crystal; system; theory; remark; result
bare (100) face of copper; "reaction [C4H9S]* + Ru(EtCp)2 → EtCp* + [C4H9S]Ru(EtCp) (Ru(EtCp)2 = bis(ethylcyclopentadienyl)ruthenium) at a full inhibitor layer of butanethiol (bound by BuSH → C4H9S* + ½ H2; 5.9 per nm²), supercell area of 1.01 nm²"; rev-vdW-DF2//r2SCAN+rVV10; "not checked against measurements; a surface atom is drawn up, over an unknown barrier; an inhibitor lifts off the surface, over an unknown barrier; crowded by its periodic images; from a constrained structure, not a true saddle"; activation barrier (from the adsorbed state) 4.88 eV
TiN(111), with a full layer of F in the places of the next N; reaction Ru(dmbd)(CO)3 → Ru(dmbd)(CO)2* + CO (Ru(dmbd)(CO)3 = tricarbonyl(2,3-dimethylbutadiene)ruthenium), 0.93 nm² cell; r2SCAN+rVV10; "this method missed its lab check on barriers; a higher saddle may lie on the way"; "activation barrier (from the adsorbed state) 1.75 eV; transition-state energy (relative to the separated reactants) 1.16 eV"
amorphous MoO3 with 4.1 OH per nm² (a model of molybdenum's native oxide); reaction O-H* + Ru(cymene)(chd) → O-Ru(cymene)(chd·H)* (Ru(cymene)(chd) = (1,3-cyclohexadiene)(p-cymene)ruthenium), 1.46 nm² cell; r2SCAN+rVV10; "this method missed its lab check on barriers; a lower path may exist; from a constrained structure, not a true saddle; one patch of a glass that a learned potential made"; "activation barrier (from the adsorbed state) 1.39 eV; transition-state energy (relative to the separated reactants) -0.58 eV"
bare (110) face of molybdenum; "reaction C12H28NSi* → CH2* + C11H26NSi* at a full inhibitor layer of (dimethylamino)dimethyl(octyl)silane (bound by SiMe2(nOct)(NMe2) → SiC12H28N* + ½ H2; 2.6 per nm²), supercell area of 1.54 nm²"; rev-vdW-DF2//r2SCAN+rVV10; "r2SCAN+rVV10 missed its lab check on layers' densities and losses; an unconfirmed saddle"; activation barrier 0.82 eV
β-Si3N4(0001) with 6.0 Si-H and 6.0 NH per nm²; reaction Si-H* + Ru(tmm)(CO)3 → Si-Ru(CO)3(tmm·H)* (Ru(tmm)(CO)3 = tricarbonyl(trimethylenemethane)ruthenium), 1.50 nm² cell; HSE06-D3(BJ)//r2SCAN+rVV10; "r2SCAN+rVV10 missed its lab check on barriers; from a constrained structure, not a true saddle"; "activation barrier (from the adsorbed state) 2.16 eV; transition-state energy (relative to the separated reactants) 1.53 eV"
bare TiSi2 (C54) (001); "reaction C3H9Si* → CH3* + C2H6Si* at a full inhibitor layer of (dimethylamino)trimethylsilane (bound by SiMe3(NMe2) → SiC3H9* + C2H6N*; 1.3 per nm²), supercell area of 1.57 nm²"; RPBE//r2SCAN+rVV10; "r2SCAN+rVV10 missed its lab check on layers' densities and losses; the slab has a lower form"; activation barrier 1.10 eV
HfO2(-111) (monoclinic, hydroxylated, terminal OH 2.3/nm², bridging OH 2.3/nm²); "reaction Ru(tmm)(CO)3 → RuC7H6O3* (in which the surface's O-H bond parts; Ru(tmm)(CO)3 = tricarbonyl(trimethylenemethane)ruthenium), supercell area of 1.31 nm²"; optB88-vdW//r2SCAN+rVV10; r2SCAN+rVV10 missed its lab check on barriers; "activation barrier (from the adsorbed state) 0.68 eV; transition-state energy (relative to the separated reactants) -0.22 eV"
amorphous SiO2 with 4.1 OH per nm²; "reaction C6H6O3P* + H* → PhPO3H2 at a full inhibitor layer of phenylphosphonic acid (bound by PhPO3H2 + OH* → PC6H6O3* + H2O; 3.4 per nm²), 1.45 nm² cell"; optB88-vdW//r2SCAN+rVV10; "r2SCAN+rVV10 missed its lab check on layers' densities and losses; one patch of a glass that a learned potential made; the saddle may be that of another motion; the slab has a lower form"; activation barrier 2.26 eV
amorphous WO3 with 4.1 OH per nm² (a model of tungsten's native oxide), carrying the product of O-H* + MoCp2H2 → O-MoH2(C5H5)* + CpH; reaction MoH2(C5H5)* + H2 → MoH3(C5H5)* + H* (with that H on an atom that held the fragment), supercell area of 1.46 nm²; optB88-vdW//r2SCAN+rVV10; "not checked against measurements; a higher saddle may lie on the way; an unconfirmed saddle; one patch of a glass that a learned potential made"; "activation barrier (from the adsorbed state) 0.92 eV; transition-state energy (relative to the separated reactants) 0.80 eV"
amorphous TiO2 with 4.1 OH per nm², carrying the product of O-H* + Ru(chd)(CO)3 → O-Ru(CO)3(chd·H)*; reaction Ru(CO)3(chd·H)* + H2 → RuH(CO)3* + chd·H2, supercell area of 1.46 nm²; ωB97M-V//r2SCAN+rVV10; "not checked against measurements; one patch of a glass that a learned potential made"; "activation barrier (from the adsorbed state) 1.03 eV; transition-state energy (relative to the separated reactants) 0.89 eV; reaction energy (from the separated reactants to the adsorbed products) 0.03 eV; reaction energy (from the separated reactants to the separated products) 0.98 eV; reaction energy (from the separated reactants to the separated products, with the surface annealed) 0.17 eV; desorption energy of the gaseous product 0.95 eV"
NH2/NH3-terminated AlN(0001) (75%/25% of top-layer Al sites) after N-H* + MoO2Br2 → N-MoO2Br* + HBr; reaction MoO2Br* + H2 → MoHO2* + HBr, supercell area of 1.00 nm²; optB88-vdW//r2SCAN+rVV10; "not checked against measurements; an unconfirmed saddle; the polar slab has an unscreened field; the precursor's own reaction is doubtful"; "activation barrier (from the adsorbed state) 1.56 eV; transition-state energy (relative to the separated reactants) 1.45 eV"
bare (0001) face of ruthenium; "reaction C8H10N* + H2 → PhNMe2 + H* at a full inhibitor layer of N,N-dimethylaniline (bound by PhNMe2 → C8H10N* + ½ H2; 1.9 per nm²), supercell area of 1.57 nm²"; optB88-vdW//r2SCAN+rVV10; "r2SCAN+rVV10 missed its lab check on layers' densities and losses; a lower path may exist; the saddle may be that of another motion"; "activation barrier (from the adsorbed state) 0.47 eV; transition-state energy (relative to the separated reactants) 0.35 eV; largest barrier from a minimum on the path itself 0.93 eV"
a-Al2O3 (7.2 OH/nm²) bearing O-Mo(PhEt)(PhEt·H)* formed by O-H* + Mo(PhEt)2 → O-Mo(PhEt)(PhEt·H)*; reaction Mo(PhEt)(PhEt·H)* + H2 → Mo(PhEt·H)(H2)* + PhEt, supercell area of 2.22 nm²; r2SCAN+rVV10; "not checked against measurements; a lower path may exist; one patch of a glass that a learned potential made; the slab has a lower form"; "activation barrier (from the adsorbed state) 1.15 eV; transition-state energy (relative to the separated reactants) 1.09 eV"
bare Pt(111); "reaction MoCl5 → MoCl4* + Cl* at a full inhibitor layer of butanal (bound by butanal → C4H7O* + ½ H2; 5.4 per nm²), 1.67 nm² cell"; optB88-vdW//r2SCAN+rVV10; "not checked against measurements; the adsorbed precursor is ionized, so this holds only at about one per cell; the inhibitors move aside, over an unknown barrier; the reference layer relaxed to a lower form"; activation barrier (from the adsorbed state) 1.87 eV
GaN(0001) slab in which three of every four top gallium atoms carry OH and the fourth carries H2O; reaction O-H* + RuO4 → O-RuO3(OH)*, supercell area of 1.05 nm²; HSE06-D3(BJ)//r2SCAN+rVV10; "r2SCAN+rVV10 missed its lab check on barriers; a higher saddle may lie on the way; a lower path may exist; its electronic state is in doubt; other bonds change too; the polar slab has an unscreened field; the slab has a lower form"; "activation barrier (from the adsorbed state) 1.11 eV; transition-state energy (relative to the separated reactants) 0.67 eV"
disordered RuO2 on Ru(0001) with an OH density of 3.8 nm⁻² (ruthenium native-oxide model); "reaction C3H9OSi* + H* → C3H10OSi at a full inhibitor layer of (dimethylamino)trimethylsilane (bound by SiMe3(NMe2) + H* → SiC3H9* + C2H7N; 2.5 per nm²), supercell area of 1.57 nm²"; r2SCAN+rVV10; "this method missed its lab check on layers' densities and losses; its electronic state is in doubt; one patch of a glass that a learned potential made"; "activation barrier 0.75 eV; reaction energy (to the adsorbed products) 0.34 eV; desorption energy of the gaseous product 1.73 eV"
wurtzite CoO(0001) with 5.7 bridging OH per nm² (a model of native cobalt oxide); reaction Mo(PhEt)2 → Mo(PhEt)* + PhEt (Mo(PhEt)2 = bis(ethylbenzene)molybdenum), supercell area of 1.40 nm²; optB88-vdW//r2SCAN+rVV10; "r2SCAN+rVV10 missed its lab check on barriers; a lower path may exist; this method nearly closes the oxide's gap"; "activation barrier (from the adsorbed state) 0.76 eV; transition-state energy (relative to the separated reactants) -0.47 eV"
bare (111) face of rhodium; "reaction Ru(EtCp)2 → C14H17Ru* + H* (by C-H scission; Ru(EtCp)2 = bis(ethylcyclopentadienyl)ruthenium) at a full inhibitor layer of aniline (bound by aniline → C6H6N* + ½ H2; 3.0 per nm²), supercell area of 0.99 nm²"; rev-vdW-DF2//r2SCAN+rVV10; "not checked against measurements; crowded by its periodic images; its electronic state is in doubt; r2SCAN+rVV10's magnetism here may be an artefact"; activation barrier (from the adsorbed state) 1.93 eV
silicon (100)-(2×1) surface in which every dimer carries one NH2 group and one hydrogen atom (NH2 always on the same side of the row); reaction Ru(dmbd)(CO)3 → Ru(dmbd)(CO)2* + CO (Ru(dmbd)(CO)3 = tricarbonyl(2,3-dimethylbutadiene)ruthenium), supercell area of 1.18 nm²; r2SCAN+rVV10; this method missed its lab check on barriers; "activation barrier (from the adsorbed state) 1.64 eV; transition-state energy (relative to the separated reactants) 1.02 eV"
bare (110) face of tungsten; "reaction C6H5* + H2 → C6H6 + H* at a full inhibitor layer of C6H6 (bound by C6H6 → C6H5* + ½ H2; 2.7 per nm²), supercell area of 1.48 nm²"; rev-vdW-DF2//r2SCAN+rVV10; "r2SCAN+rVV10 missed its lab check on layers' densities and losses; a lower path may exist; the saddle may be that of another motion"; "activation barrier (from the adsorbed state) 0.55 eV; transition-state energy (relative to the separated reactants) 0.47 eV; largest barrier from a minimum on the path itself 1.02 eV"
4H-SiC(0001) with 1 ML of H (one atop each surface Si); reaction Si-H* + Ru(PhEt)(Et-chd) → Si-Ru(Et-chd)(PhEt·H)* (Ru(PhEt)(Et-chd) = (1-ethyl-1,4-cyclohexadiene)(ethylbenzene)ruthenium), supercell area of 0.98 nm²; optB88-vdW//r2SCAN+rVV10; "r2SCAN+rVV10 missed its lab check on barriers; a higher saddle may lie on the way; a lower path may exist; crowded by its periodic images; on the hexagonally stacked one of this polytype's two terraces"; activation barrier (from the adsorbed state) 2.52 eV
bare cubic TaN(100), distorted; "reaction Hf(NMe2)4 → C8H23HfN4* + H* (by C-H scission, with the H going to the surface's N; Hf(NMe2)4 = tetrakis(dimethylamido)hafnium), 1.54 nm² cell"; rev-vdW-DF2//r2SCAN+rVV10; "r2SCAN+rVV10 missed its lab check on barriers; a structure isn't fully relaxed; includes a rearrangement of the surface; its electronic state is in doubt; the ideal slab's distortion is peculiar to this cell"; activation barrier (from the adsorbed state) 1.22 eV